a parallel bilayer of BN sliding from Ab Bc to Ab Ca stacking, at +2% biaxial strain, sites lettered from the bottom, anions in capitals
functional: LDA
remark: not checked against measurements
2D elastic coefficient C11 for an individual layer: 262.9 N/m
2D elastic coefficient C12 for an individual layer: 47.8 N/m